Calculated properties

orthorhombic HfCu6Zn6 in Immm, #71 by r²SCAN → ΔEf -0.13 eV atom⁻¹
monoclinic CsBiGeO4 in P21/m, #11 by r²SCAN → ΔEf -1.68 eV atom⁻¹